Simulation summary

When a neutral P atom on N's site in clean InN(101̄0) surface (surface supercell of 1.61 nm²) is calculated with r2SCAN+rVV10, the average length of the bonds to the host lattice formed by phosphorus in the topmost atomic plane is 2.50 Å, the average bond length between P in the second atomic layer and its host neighbors is 2.48 Å, the mean P–host bond length d_avg at a site in the third atomic layer is 2.47 Å, the mean length of the P atom's bonds to the host in the fourth atomic layer is 2.44 Å and the average P–host bond length for P in the sixth atomic layer is 2.44 Å.